Formula	Symmetry	Theory	Hill-averaged shear modulus G_H [GPa]	VRH Young's modulus [GPa]
PtTi₃GeSi₃	Pm	PET-OMat-S (machine-learned potential)	49.89	131.9